- NiTi2(100) in I4/mcm, film thickness 11.9 Å: DFT-LDA computed electronic band gap 0.00 eV
- RbO2 in C2/c: HSE computed electronic band gap 0.00 eV
- Al3Co2Rh(110) in P4/mmm, film thickness 6.1 Å: HSE computed electronic band gap 0.00 eV
- Nb5VW4 in P4/mmm, (101) surface, 6.3 Å film: HISS computed electronic band gap 0.00 eV
- Co2Mo2W in I4mm: HSE12 computed electronic band gap 0.00 eV
- PdIrLa2(110) in P4/mmm, film thickness 7.6 Å: BLYP computed electronic band gap 0.00 eV
- rutile VO2 in P42/mnm, (100) surface, 4.5 Å film: GGA-PBEsol computed electronic band gap 0.00 eV [experiment: bulk VO2 (monoclinic, P21/c): band gap = 0.7 eV (low-temperature semiconducting phase)]
- CoC4N2H8O4 in C2/m: HISS computed electronic band gap 4.46 eV